Calculated properties

According to rev-vdW-DF2, W in place of one Ti atom 0.8 Å below the Si/Ti-terminated TiSi(210) surface (axes b < c < a) has a height h of W above the top atoms of the bare surface of -0.95 Å, a shift of W from its lattice site of 0.11 Å, a distance from the tungsten atom to its nearest silicon neighbor of 2.45 Å, a distance from the tungsten atom to its nearest titanium neighbor of 3.08 Å, a Bader charge of the tungsten atom of 0.09 e and a Δr_max (host atoms) of 0.09 Å.